DFT results

* CdSbS3 (#12): PET-OMat-S (machine-learned potential) (remark: doubtful: it includes the strain energy of another functional's geometry) formation energy -0.16 eV per atom
* cubic Rb3Bi (#225), [110] axis strained by +1.6%, remaining dimensions unchanged: r2SCAN average nearest-neighbor distance 3.897 Å, shortest Rb–neighbor distance in the first coordination shell 3.896 Å, distance from rubidium to the furthest atom in its first coordination sphere 3.944 Å
* TaW2 (#69), ε_[100] = +1%, uniaxial: PBEsol average DOS within approximately ±0.2 eV of the Fermi level 0.446 states/eV per atom, mean Fermi speed 7.815 10⁵ m/s, strain energy per atom 1.788 meV/atom, uniaxial stress (tension positive) 3.522 GPa
* GeBiSbS4 (#119): SevenNet-l3i5 (machine-learned potential) formation energy -0.18 eV per atom